At the r²SCAN+rVV10 shifted to the HSE06 gap level, monoclinic CsTlBeBr4 in P21/m, monoclinic shows a long-wavelength refractive index of 1.90, an ion-clamped dielectric constant of 3.61, a 589 nm refractive index of 1.95, a zero-frequency electronic birefringence Δn(0) of 0.045, a birefringence at 589 nm of 0.053 and an Abbe number of 26.

At the r2SCAN meta-GGA level, monoclinic Cu5Au2Zn2 in C2, monoclinic shows a Cu–Cu nearest-neighbor distance of 2.53 Å, a Cu–Zn nearest-neighbor distance of 2.58 Å, a Cu–Au nearest-neighbor distance of 2.60 Å and an Au–Zn nearest-neighbor distance of 2.62 Å.

At the r²SCAN+rVV10 level, rhombohedral KNa2IrCl6 in R3, rhombohedral shows an energy above the ground-state hull of 58 meV per atom, an E_coh of 3.44 eV per atom, a crystallographic density Dx of 3.27 g/cm³ and a SOC-corrected formation energy of -1.584 eV per atom.

At the r2SCAN meta-GGA level, tetragonal CaY4Pt5 in P4/mmm, tetragonal shows a PDOS(EF) of calcium 3d orbitals per eV per atom of Ca of 0.34, a PDOS(EF) of yttrium 4d orbitals per eV per atom of Y of 0.51 and a PDOS(EF) of platinum 5d orbitals per eV per atom of Pt of 0.19.

At the r2SCAN meta-GGA level, Ti2Mn2CoRhSi2 in P-4m2 shows a volume of 12.0 Å³/atom.

According to r2SCAN meta-GGA, orthorhombic ZrCuZn2 in Cmcm, orthorhombic has an interband ε2 at 0.5 eV of 43, an interband ε2 at 0.75 eV of 34, an interband ε2 at 1 eV of 34, an interband ε2 at 1.25 eV of 32, an interband ε2 at 1.5 eV of 27 and an interband ε2 at 2 eV of 23.

According to r²SCAN shifted to the HSE06 gap with spin–orbit coupling, cubic Cs2PbMgI6 in Fm-3m, cubic has a long-wavelength refractive index of 2.12, an ion-clamped dielectric constant of 4.51, a 589 nm refractive index of 2.31, an absorption threshold for vertical transitions at α = 1 μm⁻¹ of 2.70 eV, a theoretical absorption edge offset above Eg of 0.33 eV and an absorption threshold for vertical transitions at α = 10 μm⁻¹ of 2.88 eV.

According to r2SCAN meta-GGA, tetragonal BaCu6P2 in P4/mmm, tetragonal has a Cu–P nearest-neighbor distance of 2.29 Å, a Cu–Cu nearest-neighbor distance of 2.51 Å and a Ba–P nearest-neighbor distance of 3.41 Å.